Calculated properties

According to PET-OMat-S (machine-learned potential), Co4NbTa in P-3m1, #164 has a Hill shear modulus of 96.49 GPa, a Hill Young's modulus EH of 250.5 GPa, an elastic stiffness c11 of 366.0 GPa, an elastic stiffness c12 of 137.5 GPa, an elastic stiffness c13 of 127.6 GPa and an elastic stiffness c33 of 344.6 GPa. According to DFT (PBEsol), K3LuH2F4 in C2/m has a Hill shear modulus of 12.43 GPa, a Hill Young's modulus EH of 32.13 GPa, a Poisson's ratio (Voigt–Reuss–Hill average) of 0.293, a longitudinal sound speed in the polycrystalline material of 3.594 km/s and a transverse sound velocity vt of the polycrystalline aggregate of 1.945 km/s.